| Formula | Space group | System | Functional | net spin magnetization integrated over the cell [μB] | Largest single-site spin moment (m_max) [μB] |
|---|---|---|---|---|---|
| OsBaF6 | No. 166 | Sr substituting for Ba, 1 out of 4 | HLE16 | 8.001 | 1.696 |